According to r2SCAN meta-GGA, an O vacancy with added 2 F near the interface of SiO2 on Si0.75Ge0.25(001) strained to Si (1.8 Å into the amorphous SiO2 from interface 1) (remark: one site in one model; its depth differs with its charge; not checked against measurements) has a binding energy (positive if bound) relative to 2 separate atoms of interstitial F 5.3 Å into the amorphous SiO2 (Fermi level at the VBM of Si0.75Ge0.25) of 4.33 eV, a binding energy (positive if bound) relative to 2 separate atoms of interstitial F 5.3 Å into the amorphous SiO2 (Fermi level at mid-gap of Si0.75Ge0.25) of 3.76 eV and a binding energy (positive if bound) relative to 2 separate atoms of interstitial F 5.3 Å into the amorphous SiO2 (Fermi level at the CBM of Si0.75Ge0.25) of 3.19 eV.